## Sr2PbO4-type Mn₂GeO₄, (010)-oriented surface, thickness t = 4.6 Å
r2SCAN meta-GGA results
remark: not the ground state
ionization potential (IP): 3.90 eV

## NbLiO₂ (No. 160), (112̄0)-oriented surface, thickness t = 10.1 Å
HISS+SOC results
ionization potential (IP): 3.48 eV

## LaBiO3 (Pnma), (100) surface, 12.9 Å film
BEEF-vdW results
ionization potential (IP): 5.61 eV

## Al₄InP₃Sb₂ (No. 160), (112̄0)-oriented surface, thickness t = 8.2 Å
r2SCAN meta-GGA results
ionization potential (IP): 5.33 eV